Computed values

wurtzite GaN [P63mc], Li on Ga's site, charge 0, spin 1, about Cs symmetry, nucleus: Ga with 4 N at 1.89 to 1.97 Å, 3.86 Å from the atom with the most spin, mean of 2 alike; HSE06; quadrupole coupling eQVzz/h of ⁶⁹Ga: -17.9 MHz; field-gradient asymmetry η: 0.34; net spin on the atom (in its Voronoi cell): -0.002 electrons; net s spin on the atom (in its PAW sphere): -0.001 electrons; net p spin on the atom (in its PAW sphere): -0.001 electrons
beta-gallium sesquioxide [C2/m], gallium vacancy, charge -2, spin 1/2, on the Ga site with 4 O at a mean 1.84 Å, about Cs symmetry, nucleus: Ga with 4 O at 1.82 to 1.87 Å, 3.26 Å from the atom with the most spin, mean of 2 alike; PBEsol on HSE06 geometries (remark: the state is in doubt); quadrupole coupling eQVzz/h of ⁶⁹Ga: 14.9 MHz; net spin on the atom (in its Voronoi cell): -0.001 electrons
InGaZnO4 [P2/m], Mn on Ga's site, Ga and Zn ordered in rows, charge +2, spin 1, about Cs symmetry, nucleus: Ga with 5 O at 1.85 to 2.09 Å, 3.35 Å from the atom with the most spin, mean of 2 alike; r²SCAN on HSE06 geometries; quadrupole coupling eQVzz/h of ⁶⁹Ga: 29.6 MHz; net spin on the atom (in its Voronoi cell): 0.001 electrons